Within HSE06, the Mg–Mg complex (Mg(Al)–Mg(Al)) in alpha-Al₂O₃ (space group R3̄c, rhombohedral) (charge 0, spin 1, about Ci symmetry, nucleus: O with 3 Al at 1.85 to 1.93 Å and 1 Mg at 2.04 Å, 2.55 Å from the atom with the most spin, mean of 2 alike) is found to have an atomic p spin population ρp (PAW sphere) of 0.041 electrons.

The Ti–O complex (Ti(Hf)–Oᵢ) in orthorhombic HfO₂ (space group Pca2₁, orthorhombic) (charge +1, spin 1/2, about C1 symmetry, nucleus: O with 1 O at 1.31 Å, 1 Ti at 2.05 Å and 1 Hf at 2.25 Å, part of the defect, 1.31 Å from the atom with the most spin) was studied in HSE06 (remark: this charge is never the stable one; the electron may be partly the host's own), where its atomic p spin population ρp (PAW sphere) equals 0.322 electrons.